{"formula": "TaNbAgS4", "case": "neutral vacant Ta site in a sheet, relative to the pure elements, supercell of 28 atoms", "xc": "r²SCAN", "defect formation energy [eV]": 5.0}
{"formula": "Sn2GeSi3N8", "sg": "R3m", "case": "neutral Sn vacancy (4-fold site), 28-atom cell, from the pure elements", "xc": "r²SCAN", "defect formation energy [eV]": 7.1}
{"formula": "Ca4MgAg", "sg": "P4/mmm", "case": "neutral interstitial Ca, relative to the pure elements, supercell of 24 atoms", "xc": "r²SCAN", "defect formation energy [eV]": 2.1}
{"formula": "In4GaP3Sb2", "sg": "I-4m2", "case": "neutral vacant Sb site, relative to the pure elements, supercell of 30 atoms", "xc": "GGA-PBEsol", "defect formation energy [eV]": 1.4}
{"formula": "Ni3Ga7", "sg": "Im-3m", "case": "neutral Ga vacancy (7-fold site), 40-atom cell, Ga-rich", "xc": "r2SCAN+rVV10", "defect formation energy [eV]": 2.0}
{"formula": "HfN", "sg": "P63/mmc", "case": "neutral N vacancy, 36-atom cell, Hf-rich", "xc": "GGA-PBEsol", "defect formation energy [eV]": -0.1}
{"formula": "Rb4Zn2PbSn", "sg": "Amm2", "case": "neutral Sn-on-Pb antisite, relative to the pure elements, supercell of 32 atoms", "xc": "LDA", "remark": "doubtful: it includes the strain energy of another functional's geometry", "defect formation energy [eV]": -0.1}
{"formula": "Y3CuAl3", "sg": "P-1", "case": "neutral vacant Cu site, relative to the pure elements, supercell of 28 atoms", "xc": "SevenNet-l3i5 (machine-learned potential)", "defect formation energy [eV]": 1.4}
{"formula": "Hf9In2Al", "sg": "P4/mmm", "case": "neutral Al-on-In antisite, relative to the pure elements, supercell of 24 atoms", "xc": "HSE", "remark": "doubtful: it includes the strain energy of another functional's geometry", "defect formation energy [eV]": -0.3}
{"formula": "MgO8Cl2", "sg": "P2_1/c", "case": "neutral vacant O site (site 4 of 4), relative to the pure elements, supercell of 44 atoms", "xc": "LDA", "remark": "doubtful: it includes the strain energy of another functional's geometry", "defect formation energy [eV]": 1.1}
{"formula": "Ga7AlN5P3", "sg": "Pm", "case": "neutral vacant Ga site (site 1 of 7), relative to the pure elements, supercell of 32 atoms", "xc": "PET-OMat-S (machine-learned potential)", "defect formation energy [eV]": 3.6}
{"formula": "CoPdAs6", "sg": "C2/m", "case": "neutral O in an interstitial position, relative to the pure elements, supercell of 32 atoms", "xc": "GGA-PBEsol", "defect formation energy [eV]": -0.9}
{"formula": "Sc4PAsBi2", "sg": "P2/m", "case": "neutral vacant Sc site (next to 1 As, 3 Bi and 2 P), relative to the pure elements, supercell of 32 atoms", "xc": "PET-MAD-S 1.6 (machine-learned potential)", "defect formation energy [eV]": 3.3}
{"formula": "Y5Bi4Te", "sg": "I4/m", "case": "neutral Y-on-Bi antisite, relative to the pure elements, supercell of 30 atoms", "xc": "GGA-PBEsol", "remark": "doubtful", "defect formation energy [eV]": 4.4}
{"formula": "MgMnCr4Se8", "sg": "F-43m", "case": "neutral vacant Cr site, relative to the pure elements, supercell of 28 atoms", "xc": "r²SCAN", "defect formation energy [eV]": 4.2}
{"formula": "Ti5Rh3", "sg": "Im-3m", "case": "neutral Rh-on-Ti antisite (next to 8 Ti), Rh-rich limit, 32-atom supercell", "xc": "MACE-MPA-0 (machine-learned potential)", "defect formation energy [eV]": -2.2}
{"formula": "HfSi2O6", "sg": "C2/c", "case": "neutral vacant O site (site 1 of 3), relative to the pure elements, supercell of 36 atoms", "xc": "GGA-PBEsol", "defect formation energy [eV]": 6.2}
{"formula": "Sc2PBi", "sg": "R3m", "case": "neutral P-on-Bi antisite, relative to the pure elements, supercell of 28 atoms", "xc": "N12", "remark": "doubtful: it includes the strain energy of another functional's geometry", "defect formation energy [eV]": 0.3}
{"formula": "CoPt4", "sg": "I4/mmm", "case": "neutral vacant Pt site (next to 12 Pt), Co-rich limit, 25-atom supercell", "xc": "HSE", "remark": "doubtful: it includes the strain energy of another functional's geometry", "defect formation energy [eV]": 0.4}
{"formula": "MgZn6Te7", "sg": "R3m", "case": "neutral Te vacancy (site 3 of 7), 42-atom cell, from the pure elements", "xc": "GGA-PBEsol", "defect formation energy [eV]": 3.2}
{"formula": "Sr2Rh4AgSn3", "sg": "P-4m2", "case": "neutral Ag-on-Rh antisite (site 2 of 3), 30-atom cell, from the pure elements", "xc": "PET-OMat-S (machine-learned potential)", "defect formation energy [eV]": 1.1}
{"formula": "In2PSb", "sg": "P1", "case": "neutral P-on-Sb antisite (site 2 of 2), relative to the pure elements, supercell of 36 atoms", "xc": "SCAN+rVV10", "remark": "doubtful: it includes the strain energy of another functional's geometry", "defect formation energy [eV]": -0.1}
{"formula": "CuCrGeS4", "sg": "C2/m", "case": "neutral S-on-Ge antisite, 28-atom cell, from the pure elements", "xc": "GGA-PBEsol", "remark": "doubtful: it relaxed to a cell whose proportions differ from the given one's by over 8%", "defect formation energy [eV]": 2.0}
{"formula": "CdZn5S5Se", "sg": "Cm", "case": "neutral S vacancy (site 4 of 5), 36-atom cell, from the pure elements", "xc": "PET-MAD-S 1.6 (machine-learned potential)", "defect formation energy [eV]": 4.1}
{"formula": "MgZn7O8", "sg": "Cm", "case": "neutral Zn vacancy (site 1 of 7), 32-atom cell, from the pure elements", "xc": "GGA-PBEsol", "defect formation energy [eV]": 5.6}
{"formula": "InGa7TeSe7", "sg": "P3m1", "case": "neutral vacant Ga site (site 2 of 7), relative to the pure elements, supercell of 48 atoms", "xc": "HSE06+D3(BJ)", "remark": "doubtful: it includes the strain energy of another functional's geometry", "defect formation energy [eV]": 3.1}
{"formula": "CdHg3Se2Te2", "sg": "R3m", "case": "neutral Hg vacancy (next to 4 Se), 32-atom cell, from the pure elements", "xc": "GGA-PBEsol", "defect formation energy [eV]": 1.6}
{"formula": "TiMo2Al2", "sg": "P4/mbm", "case": "neutral B in an interstitial position, relative to the pure elements, supercell of 30 atoms", "xc": "HSE", "remark": "doubtful: it includes the strain energy of another functional's geometry", "defect formation energy [eV]": 0.3}
{"formula": "Ti3Nb3C2N4", "sg": "Pm", "case": "neutral vacant N site (next to 5 Nb and 1 Ti), relative to the pure elements, supercell of 24 atoms", "xc": "GGA-PBEsol", "defect formation energy [eV]": 2.1}
{"formula": "Al3B2As5", "sg": "Cm", "case": "neutral vacant As site (next to 1 B), relative to the pure elements, supercell of 30 atoms", "xc": "GGA-PBEsol", "defect formation energy [eV]": 3.0}
{"formula": "Tl2Fe3S4", "sg": "C2/m", "case": "neutral Fe-on-Tl antisite, relative to the pure elements, supercell of 36 atoms", "xc": "r2SCAN+rVV10", "remark": "doubtful: it includes the strain energy of another functional's geometry", "defect formation energy [eV]": -4.0}
{"formula": "TiMoSiC3", "sg": "P3m1", "case": "neutral Mo vacancy (site 2 of 2), 48-atom cell, from the pure elements", "xc": "PET-OMAD-S (machine-learned potential)", "defect formation energy [eV]": 3.2}